DFT results

- NiPdS4 (nickel palladium sulfide) (C2/c, monoclinic): r²SCAN+rVV10 mean Bader basin volume (Ni) 12.1 Å³, mean Bader basin volume (Pd) 18.6 Å³, mean Bader basin volume (S) 19.7 Å³
- intermetallic Mg8Pd2Pt (Immm, orthorhombic): r²SCAN mean Bader basin volume (Mg) 7.1 Å³, mean Bader basin volume (Pd) 46.1 Å³, mean Bader basin volume (Pt) 52.0 Å³
- RaZrO3 (Pm-3m): r²SCAN mean Bader basin volume (Ra) 24.9 Å³, mean Bader basin volume (Zr) 10.0 Å³, mean Bader basin volume (O) 13.9 Å³
- intermetallic Fe3Co (P4/nmm, tetragonal): r²SCAN mean Bader basin volume (Fe) 11.5 Å³, mean Bader basin volume (Co) 11.6 Å³
- Sr3AsP (P21/c): r²SCAN+rVV10 mean Bader basin volume (Sr) 21.9 Å³, mean Bader basin volume (As) 48.0 Å³, mean Bader basin volume (P) 43.6 Å³
- GaCrCl2F (P4/mmm, tetragonal): r²SCAN+U mean Bader basin volume (Ga) 23.5 Å³, mean Bader basin volume (Cr) 10.7 Å³, mean Bader basin volume (Cl) 27.0 Å³, mean Bader basin volume (F) 14.1 Å³
- Li2HgGa2I6 (lithium mercury gallium iodide) (P-1, triclinic): r²SCAN+rVV10 mean Bader basin volume (Li) 4.2 Å³, mean Bader basin volume (Hg) 34.0 Å³, mean Bader basin volume (Ga) 18.3 Å³, mean Bader basin volume (I) 51.4 Å³
- Ta7Fe6B8 (tantalum iron boride) (P6/m, hexagonal): r²SCAN mean Bader basin volume (Ta) 12.1 Å³, mean Bader basin volume (Fe) 11.4 Å³, mean Bader basin volume (B) 9.0 Å³
- Fe6Co2N (iron cobalt nitride) (I4/mmm, tetragonal): r²SCAN mean Bader basin volume (Fe) 11.1 Å³, mean Bader basin volume (Co) 13.0 Å³, mean Bader basin volume (N) 8.5 Å³
- BiMgGa2O6 (C2/c): r²SCAN mean Bader basin volume (Bi) 15.3 Å³, mean Bader basin volume (Mg) 4.9 Å³, mean Bader basin volume (Ga) 8.9 Å³, mean Bader basin volume (O) 14.5 Å³
- PdIn5S8 (palladium indium sulfide) (F-43m, cubic): r²SCAN mean Bader basin volume (Pd) 22.2 Å³, mean Bader basin volume (In) 16.1 Å³, mean Bader basin volume (S) 26.5 Å³
- intermetallic Sr2MgSn2 (C2/m, monoclinic): r²SCAN mean Bader basin volume (Sr) 22.6 Å³, mean Bader basin volume (Mg) 9.6 Å³, mean Bader basin volume (Sn) 52.3 Å³
- ScZr2Al6 (P6/mmm): r²SCAN mean Bader basin volume (Sc) 12.1 Å³, mean Bader basin volume (Zr) 16.5 Å³, mean Bader basin volume (Al) 19.5 Å³
- Cu2TiSe3 (copper titanium selenide) (C2/m, monoclinic): r²SCAN mean Bader basin volume (Cu) 13.5 Å³, mean Bader basin volume (Ti) 10.0 Å³, mean Bader basin volume (Se) 26.8 Å³
- Zr3InN (zirconium indium nitride) (Cmcm, orthorhombic): r²SCAN mean Bader basin volume (Zr) 16.8 Å³, mean Bader basin volume (In) 29.4 Å³, mean Bader basin volume (N) 12.7 Å³
- intermetallic Sr3Ca2Rh2 (C2/m, monoclinic): r²SCAN mean Bader basin volume (Sr) 26.5 Å³, mean Bader basin volume (Ca) 21.9 Å³, mean Bader basin volume (Rh) 51.3 Å³
- intermetallic Y2Fe (C2/m, monoclinic): r²SCAN mean Bader basin volume (Y) 23.6 Å³, mean Bader basin volume (Fe) 30.7 Å³
- K4Fe4(PO4)5 (Cc): r²SCAN+U mean Bader basin volume (K) 19.5 Å³, mean Bader basin volume (Fe) 9.3 Å³, mean Bader basin volume (P) 2.8 Å³, mean Bader basin volume (O) 16.1 Å³
- C5H6F6O2 (P1, triclinic): r²SCAN+rVV10 mean Bader basin volume (C) 5.3 Å³, mean Bader basin volume (H) 4.6 Å³, mean Bader basin volume (O) 16.1 Å³, mean Bader basin volume (F) 14.0 Å³
- intermetallic Hf2Cu2Sn (P4/mbm, tetragonal): r²SCAN mean Bader basin volume (Hf) 15.2 Å³, mean Bader basin volume (Cu) 16.7 Å³, mean Bader basin volume (Sn) 23.9 Å³
- Ti3PtN (Cmcm): r²SCAN mean Bader basin volume (Ti) 10.3 Å³, mean Bader basin volume (Pt) 26.0 Å³, mean Bader basin volume (N) 11.6 Å³
- N-phase NaNbO3: r²SCAN mean Bader basin volume (Na) 8.1 Å³, mean Bader basin volume (Nb) 9.1 Å³, mean Bader basin volume (O) 14.2 Å³
- Ca3Zn3Si (calcium zinc silicide) (C2/m, monoclinic): r²SCAN mean Bader basin volume (Ca) 15.7 Å³, mean Bader basin volume (Zn) 29.1 Å³, mean Bader basin volume (Si) 27.9 Å³
- K2MgHfTe4 (potassium magnesium hafnium telluride) (P2/m, monoclinic): r²SCAN+rVV10 mean Bader basin volume (K) 22.1 Å³, mean Bader basin volume (Mg) 6.8 Å³, mean Bader basin volume (Hf) 15.3 Å³, mean Bader basin volume (Te) 47.3 Å³